DFT results

Neutral V_Te (next to 3 Ge and 3 Sb) in a sheet of GeSb₂SeTe₃ (28-site supercell) was studied in GGA-PBEsol, where its calculated widest gap near the Fermi level equals 0.392 eV and its calculated gap between filled and empty levels equals 0.392 eV.

Within HSEsol, trigonal K₃NaCr₂O₈ is found to have a calculated widest gap near the Fermi level of 4.394 eV and a calculated gap between filled and empty levels of 4.394 eV.